First-principles data

[revTPSS] ZrTi₃NbN₅ [I4mm, tetragonal], S-for-N substitution (next to 1 Nb and 5 Ti), 10% S doping: density of states within about 0.4 eV of the Fermi level = 0.424 states/eV per atom
[GGA-PBE] FeNiB, (010)-cut slab, thickness ≈ 8 Å, indexed as {100} in the underlying tetragonal cell: magnetic moment = 0.8 μB per atom
[MACE-MPA-0 (machine-learned potential)] epsilon-Cu₃Sn(100) surface [Pmmn, orthorhombic], 6.4 Å thin film: surface energy = 0.8 J/m²
[RPBE] Ga2Al2P3As [Cm], (010) surface, 5.9 Å film: electron affinity = 4.4 eV
[GGA-PBE] palladium monosilicide(001) surface [P4/nmm, tetragonal], 10.1 Å thin film: work function = 3.9 eV
[r²SCAN] Ba₄F₄BrClI₂ [I4mm, tetragonal]: volume = 28 Å³ per atom
[MACE-MPA-0+D3(BJ) (machine-learned potential)] InGa₂Al₃As₅P [Cm, monoclinic]: shear modulus (Hill average) = 34.05 GPa, Young's modulus (Hill average) = 89.44 GPa, highest zone-centre vibration of the computed cell = 400.8 cm⁻¹, energy of mixing from InGa2Al3P6 and InGa2Al3As6 in the Cm structure = -4.057 meV/atom, Poisson's ratio (Hill average) = 0.313, Vickers hardness (empirical estimate) = 5.142 GPa
[RPBE] w-boron nitride(10-10) surface, 6.6 Å thin film: electron affinity = 1.1 eV; vs experimental value: BN (cubic, F-43m): electron affinity = -0.3 eV
[MACE-MPA-0+D3(BJ) (machine-learned potential)] In₂TeSe [R3m, rhombohedral]: lowest optical phonon at the zone centre (negative if imaginary) = 18.20 cm⁻¹
[GGA-PBE] ScInN2 [R-3m], neutral N vacancy (next to 6 Sc), 32-atom cell, from the pure elements: formation energy = 3.9 eV
[PBE+D3(BJ)] portlandite CaH₂O₂, freestanding sheet, 1 ML: cleavage energy = 0.5 J/m²
[HSE06@PBE] K5Sr2As3 [I4/mmm]: calculated smallest direct gap = 0.914 eV
[PBE+D3(BJ)] PdTiMoS₆ [Cm, monoclinic], freestanding sheet, 1 ML (remark: doubtful): work function = 5.6 eV
[PBE+D3] InGaS2 [P63mc], sheet, 3 layers (remark: doubtful): electron affinity = 5.1 eV
[r²SCAN] indium metal, (111)-cut slab, thickness of about 8 Å, with substitution of the outermost In by Ti: calculated band gap = 0.0 eV
[LDA] Cu [Fm-3m], neutral Cu vacancy, 27-atom cell, from the pure elements (remark: doubtful: it includes the strain energy of another functional's geometry): formation energy = 1.3 eV; vs experimental value: Cu (fcc, Fm-3m): vacancy formation energy = 1.24 eV (monovacancy, positron annihilation)
[r²SCAN] GeSi₅N₈ [Pm, monoclinic], S-for-N substitution (site 8 of 8), 1 out of 24: lattice constant a = 7.666 Å, lattice constant b = 2.996 Å, lattice constant c = 7.786 Å, mean distance from the doped site to its 3 nearest neighbours = 2.116 Å, change in volume per atom = 2.610 %
[SevenNet-0 (machine-learned potential)] LaCeNi5Cu5 [Amm2]: shear modulus (Hill average) = 38.53 GPa, Young's modulus (Hill average) = 104.6 GPa, highest zone-centre vibration of the computed cell = 282.2 cm⁻¹, energy of mixing from La2Ni5Cu5 and Ce2Ni5Cu5 in the Amm2 structure = 1.061 meV/atom
[GGA-PBEsol] Li₄Mg(100) surface [C2/m, monoclinic], 13.7 Å thin film: density of states within about 0.2 eV of the Fermi level = 0.540 states/eV per atom
[PBE+D3(BJ)] NbSSe [P-3m1], sheet, 1 layer: cleavage energy = 0.5 J/m²
[HSE03] ZnTiO₂Cl₂, S-for-Cl substitution (next to 2 Ti) in a sheet, 1 out of 8: calculated gap between filled and empty levels = 1.925 eV, net spin moment of the cell = 1 μB, largest spin moment on one atom = 0.550 μB
[MACE-MPA-0 (machine-learned potential)] Y2Pt2SnGe [P-4m2]: volume = 24 Å³ per atom
[WC] SnPtSe₂S₂, freestanding sheet: ionization energy = 5.9 eV
[r²SCAN] hexagonal GST-124 [R-3m, rhombohedral] (remark: doubtful): density of states within about 0.2 eV of the Fermi level = 0.304 states/eV per atom